Computed values

Crystal; Symmetry; Case; Theory; Outward shift δz of outer O atoms with respect to mid-slab [Å]
rhodonite (CaMn₄Si₅O₁₅); -; (011̄) slab, top layer half a plane of O, then Mn (out of MnO), O (out of MnO), half a plane of O and Si; r2SCAN+U; 0.01
La2Te4O11; C2/c; (201) surface, ending in O over Te; r2SCAN meta-GGA; 0.05